r2SCAN+U gives FeB2O4 (P-1, no. 2) an electron density-of-states effective mass of 36 m_0, an effective density of states in the conduction band at 300 K of 5.4e+21 per cm³, a CB1–CB2 separation within the CBM spin channel of 0.00 eV, an effective mass of holes of 21 m_0, a hole DOS effective mass of 17 m_0 and a valence band effective density of states Nv at 300 K of 1.7e+21 per cm³.
r2SCAN+rVV10 predicts that AlSn4Sb5 (R3m) has an electron density-of-states effective mass of 1.0 m_0, an effective density of states in the conduction band at 300 K of 2.6e+19 per cm³, a gap to the next-higher conduction band of 0.19 eV, an effective mass of holes of 0.34 m_0, a hole DOS effective mass of 1.3 m_0 and a valence band effective density of states Nv at 300 K of 3.9e+19 per cm³.